r²SCAN+rVV10 gives ScAl3N4 (010) [wurtzite (11-20)] on NdRhO3 (011) an interface separation energy of 2.19 J m⁻², a shortest nearest-neighbour distance across the interface of 1.79 Å and an interface dipole potential of 0.0386 eV.

r²SCAN+rVV10 gives Ag2BaGeS4 (001) on NaF (100) an interface separation energy of 0.219 J m⁻², a shortest nearest-neighbour distance across the interface of 2.81 Å and an interface dipole potential of 0.329 eV.